compound, space group, system, measured, functional, calculated minimum vertical band gap [eV]
3R-MoSe₂, -, -1% (0001) biaxial strain, unstrained MoSe2 (P63/mmc): smallest direct gap = 1.42 eV (bulk), r²SCAN, 1.728
orthorhombic CdZnGeO₄, #51, -, -, GGA-PBE, 0.714